First-principles data

Task: estimate the r²SCAN result for HfNb2Zn6 in R-3m.
Answer: 5d orbital population per Hf atom (occupied states) 3.7, occupied Hf 5d band center relative to the Fermi level -2.16 eV, 4d orbital population per Nb atom (occupied states) 4.9, occupied Nb 4d band center relative to the Fermi level -1.86 eV, 3d orbital population per Zn atom (occupied states) 9.9 and occupied Zn 3d band center relative to the Fermi level -7.34 eV

Task: estimate the r²SCAN result for AgSnGe2Se4 in Fmm2.
Answer: 4d orbital population per Ag atom (occupied states) 9.8, occupied Ag 4d band center relative to the Fermi level -3.83 eV, 5s orbital population per Sn atom (occupied states) 1.7, occupied Sn 5s band center relative to the Fermi level -6.53 eV, 5p orbital population per Sn atom (occupied states) 1.9 and 4s orbital population per Ge atom (occupied states) 1.9